Calculated properties

Task: estimate the PBE0-D3(BJ)//ωB97X-D3(BJ) result for gaseous PdCp(allyl) (name: (allyl)(cyclopentadienyl)palladium) (remark: not checked against measurements).
Answer: ionisation energy (vertical) 7.06 eV, adiabatic IP 6.81 eV, adiabatic electron affinity (AEA) for forming the rearranged anion 0.47 eV and VDE (rearranged anion) 1.27 eV

Task: estimate the B2GP-PLYP-D3(BJ)//ωB97X-D3(BJ) result for gaseous Si2Br6 (name: hexabromodisilane).
Answer: ionisation energy (vertical) 9.84 eV and adiabatic IP 9.31 eV

Task: estimate the CCSD(T)//ωB97X-D3(BJ) result for gaseous CF3I (name: trifluoroiodomethane).
Answer: ionisation energy (vertical) 10.49 eV and adiabatic IP 10.21 eV

Task: estimate the r2SCAN-D4//ωB97X-D3(BJ) result for gaseous Si(NMe2)(OEt) (name: (dimethylamido)(ethoxo)silicon) (remark: not checked against measurements).
Answer: ionisation energy (vertical) 8.22 eV and adiabatic IP 7.68 eV